DFT results

## La2Rh2In3 (C2/m)
r2SCAN results
average DOS within approximately ±0.4 eV of the Fermi level: 0.606 states/eV per atom

## Ba5Ga5Sn (P-6m2), point defect Al_Sn, on 1 of 4 sublattice sites
optPBE-vdW results
average DOS within approximately ±0.4 eV of the Fermi level: 0.500 states/eV per atom

## NbRuAu (Cmcm)
HISS results
average DOS within approximately ±0.4 eV of the Fermi level: 0.310 states/eV per atom

## Ba2MgPd4In3 (P-4m2), neutral Pd vacancy (site 1 of 3), 30-atom cell
HSE06 results
average DOS within approximately ±0.4 eV of the Fermi level: 0.465 states/eV per atom

## Y5As3 (P63/mcm)
PBEsol results
average DOS within approximately ±0.4 eV of the Fermi level: 0.712 states/eV per atom

## BaZn2Al (R-3m), neutral point defect Zn_Al, 32-atom simulation cell
N12 results
average DOS within approximately ±0.4 eV of the Fermi level: 0.616 states/eV per atom

## Ga8Al2N4As3P3 (Pm)
vdW-DF-C09 results
average DOS within approximately ±0.4 eV of the Fermi level: 0.084 states/eV per atom

## Sr2Zn4Ga3Ge (C222), neutral point defect Zn_Ga (5-fold site), 30-atom simulation cell
HSE06 results
average DOS within approximately ±0.4 eV of the Fermi level: 0.324 states/eV per atom

## ordered TaW0.5Mo0.5Se4 (P1)
TM results
average DOS within approximately ±0.4 eV of the Fermi level: 0.494 states/eV per atom

## Ta2MoS5Se, 2D form
GAM results
average DOS within approximately ±0.4 eV of the Fermi level: 0.587 states/eV per atom

## ordered Sr0.25Ca0.75Ag (Pmm2), neutral point defect Va_Ag (next to 2 Ag, 5 Ca and 2 Sr), 32-atom simulation cell
r2SCAN results
average DOS within approximately ±0.4 eV of the Fermi level: 0.558 states/eV per atom

## Pt2Al3 (P-3m1)
PBEsol results
average DOS within approximately ±0.4 eV of the Fermi level: 0.192 states/eV per atom

## Hf3Rh2NiInAl2 (Cm), neutral point defect Al_Rh, 27-atom simulation cell
PBEsol results
average DOS within approximately ±0.4 eV of the Fermi level: 0.415 states/eV per atom

## IrCu2 (P-3m1), Ag substituting for Cu, 1 in 18
OFR2 results
average DOS within approximately ±0.4 eV of the Fermi level: 0.685 states/eV per atom

## Heusler FeCo2Ge, point defect Rh_Co, on 1 of 16 sublattice sites
rMS-RPBEl results
remark: doubtful: the average over energy may be far from the value at the Fermi level itself, and can even change the other way
average DOS within approximately ±0.4 eV of the Fermi level: 0.661 states/eV per atom
spin polarization near the Fermi level: -51.29 %

## Ti6CO2 (P-31m)
LAK results
average DOS within approximately ±0.4 eV of the Fermi level: 0.708 states/eV per atom

## In3S4 (P-1), P substituting for S (5-fold site), 1 in 20
BEEF-vdW results
remark: doubtful: the cells may differ in a second way, such as a distortion that only some of them made, so their differences needn't come from the stated change
average DOS within approximately ±0.4 eV of the Fermi level: 0.146 states/eV per atom

## W3GaAl3Ge2 (C2), point defect Zn_Al (next to 3 Ga, 2 Ge and 5 W), on 1 of 9 sublattice sites
N12 results
average DOS within approximately ±0.4 eV of the Fermi level: 0.322 states/eV per atom

## Mg2YSnN (P4/mmm), neutral point defect Va_Y, 30-atom simulation cell
r2SCAN+SOC results
average DOS within approximately ±0.4 eV of the Fermi level: 0.280 states/eV per atom

## LiYbW2O8 (P2/c)
r2SCAN results
average DOS within approximately ±0.4 eV of the Fermi level: 1.032 states/eV per atom

## Hf2ZrIrAu2Al3 (Amm2)
PBEsol results
average DOS within approximately ±0.4 eV of the Fermi level: 0.555 states/eV per atom

## Hf2VZn (P4/mmm)
HSE06 results
average DOS within approximately ±0.4 eV of the Fermi level: 0.940 states/eV per atom

## CoPtNiSi6 (P3m1), neutral point defect Va_Pt, 36-atom simulation cell
HSE06 results
average DOS within approximately ±0.4 eV of the Fermi level: 0.176 states/eV per atom

## Li3Ge (Immm)
r2SCAN results
average DOS within approximately ±0.4 eV of the Fermi level: 0.317 states/eV per atom

## FeNiB (Pnma)
PBEsol results
average DOS within approximately ±0.4 eV of the Fermi level: 0.630 states/eV per atom
spin polarization near the Fermi level: -41.05 %
polycrystalline shear modulus in the Voigt-Reuss-Hill approximation: 125.8 GPa
VRH-averaged elastic modulus E: 326.3 GPa
maximum atom-resolved spin moment: 2.183 Bohr magnetons
ν (Hill average): 0.297

## TaGe (F-43m)
WC results
average DOS within approximately ±0.4 eV of the Fermi level: 0.823 states/eV per atom

## Au2AgSn (P4/mmm)
HSE06 results
average DOS within approximately ±0.4 eV of the Fermi level: 0.259 states/eV per atom

## Ti3MoNi2 (P4/mmm), neutral point defect Va_Ti (next to 4 Mo, 4 Ni and 6 Ti), 24-atom simulation cell
r2SCAN results
average DOS within approximately ±0.4 eV of the Fermi level: 1.005 states/eV per atom

## ordered CuGa0.5Al1.5 (P-4m2), neutral point defect Va_Al (site 3 of 3), 48-atom simulation cell
r2SCAN+SOC results
average DOS within approximately ±0.4 eV of the Fermi level: 0.322 states/eV per atom

## PtSSe (P-3m1), point defect In_Pt, on 1 of 8 sublattice sites
LDA results
average DOS within approximately ±0.4 eV of the Fermi level: 0.238 states/eV per atom

## AuZn (P213)
r2SCAN results
average DOS within approximately ±0.4 eV of the Fermi level: 0.233 states/eV per atom

## Sc4As3Te (Cmmm), point defect P_Te, on 1 of 4 sublattice sites
r2SCAN results
average DOS within approximately ±0.4 eV of the Fermi level: 0.239 states/eV per atom